Calculated properties

Compound  Space group  Functional  Direct absorption onset at α = 1 μm⁻¹ [eV]  Calculated absorption onset relative to the band gap [eV]  Direct absorption onset at α = 10 μm⁻¹ [eV]  Absorption coefficient at 589 nm from direct transitions [per μm]  Ideal solar cell efficiency for a 0.5 μm thick absorber with direct absorption only [%]
tetragonal Li2LaCeO2Se2  P4mm  r2SCAN shifted to the HSE06 gap  3.15  0.17  5.95  0.00  2.5